Sr2Ti2O5 (No. 123), neutral Sr-site vacancy (8-fold site), 36-atom supercell, referenced to the pure elements by HSE06 (remark: doubtful: it includes the strain energy of another functional's geometry) => formation energy 3.17 eV
NiCu5 (Amm2), (010) surface, 6.3 Å film by r2SCAN => work function 4.44 eV